DFT results

DFT-PBEsol run on interstitial C at the coincidence interface of Si-terminated CoSi2(111) with Ti(0001), one solute atom per 0.86 nm², matched at 7:12 surface cells, rotated by 10.9°, Ti strained by -2.2% and -2.2% (remark: the same calculation in r2SCAN missed its lab check; an idealized interface, with no sites tried inside the Ti; the partner has distorted; the fracture surfaces are metastable; the interface was relaxed in a higher electronic state; the conductor would break within itself first) finished: ΔW_sep per solute atom (Rice-Wang), solute on the CoSi2 fracture surface, negative for embrittlement = 3.72 eV